{"formula": "C2H8I6N4S2", "sg": "C2/c", "xc": "r2SCAN+rVV10", "computed Eg (direct) [eV]": 2.12, "computed SOC-corrected band gap [eV]": 1.89}
{"formula": "tetragonal Sc4CoRu3", "sg": "I4/mmm, tetragonal", "xc": "r²SCAN", "bulk modulus B [GPa]": 131}
{"formula": "Ni9Al2Sb", "sg": "P4/mmm", "xc": "r²SCAN", "remark": "metallic, and in good metals electrons carry most of the heat", "B/G": 1.95, "vl [km/s]": 6.26, "S-wave velocity VS [km/s]": 3.46, "average speed of sound [km/s]": 3.85, "Debye temperature [K]": 508, "κph,min [W/m-K]": 1.4}
{"formula": "NbI2Cl5", "sg": "I4mm", "xc": "r2SCAN+rVV10", "net magnetic moment μ [Bohr magnetons per atom]": 0.02}
{"formula": "rhombohedral CsMnICl2", "sg": "R-3m, rhombohedral", "xc": "HSE", "computed band-gap energy [eV]": 4.06}
{"formula": "orthorhombic TbPdAl", "xc": "r²SCAN", "spectral width of the hyperbolic regime [eV]": 0.00, "avg. Im ε_inter for λ from 800 to 2500 nm": 37}
{"formula": "Ti3CrMn4", "sg": "P4/mmm", "xc": "r²SCAN", "avg. Bader vol. (Ti) [Å^3]": 10.5, "avg. Bader vol. (Cr) [Å^3]": 13.3, "avg. Bader vol. (Mn) [Å^3]": 16.4}
{"formula": "trigonal KNaThCl6", "sg": "P-31c, trigonal", "xc": "r2SCAN+rVV10", "energy above the ground-state hull [meV atom⁻¹]": 47, "energy of cohesion [eV per atom]": 4.22, "calculated density [g/cm^3]": 2.98, "ΔEf with SOC [eV per atom]": -2.411}
{"formula": "K5RhO4", "sg": "Pmmn", "xc": "r²SCAN", "average Bader charge of K [e]": 0.80, "average Bader charge of Rh [e]": 0.98, "average Bader charge of O [e]": -1.24}
{"formula": "hexagonal Sn5Sb", "sg": "P6/mmm, hexagonal", "case": "121Sb Mössbauer spectroscopy", "xc": "r²SCAN", "Sb Mössbauer isomer shift with respect to InSb [mm/s]": -2.53, "quadrupole coupling eQV_zz at the Sb site [mm/s]": 4.89, "main component Vzz of the EFG tensor at Sb [×10²¹ V/m²]": -11.2, "asymmetry parameter of the electric field gradient at Sb": 0.00}
{"formula": "La2MgPt3Si4", "sg": "P-4m2", "xc": "r²SCAN", "mean atomic volume [Å^3/atom]": 18.8}
{"formula": "orthorhombic Rb3GaCl6", "sg": "Cmc21, orthorhombic", "xc": "r2SCAN+rVV10", "number of electrons in occupied 4p states per Rb atom": 6.0, "centroid of the occupied Rb 4p PDOS (E_VBM = 0) [eV]": -9.13, "number of electrons in occupied 4s states per Ga atom": 0.8, "centroid of the occupied Ga 4s PDOS (E_VBM = 0) [eV]": -8.97, "number of electrons in occupied 4p states per Ga atom": 1.5, "number of electrons in occupied 3p states per Cl atom": 5.6}